We ran HSE06 on a lithium-on-gallium substitution next to a phosphorus-on-nitrogen substitution in GaN (charge -1, spin 1/2, about C3v symmetry, nucleus: Li with 3 N at 1.95 to 1.96 Å, 1 P at 2.37 Å and 3 Ga at 2.69 Å, part of the defect, 2.37 Å from the atom with the most spin) and found that its ⁷Li A-tensor eigenvalue with the smallest absolute value is -0.11 MHz, its intermediate-magnitude principal component of the ⁷Li HFC tensor is -7.20 MHz and its largest-magnitude principal value of the ⁷Li hyperfine tensor is -7.20 MHz.